Formula, Functional, Formation energy from the elements [eV/atom]
C14 Laves phase KPb2, r2SCAN, -0.27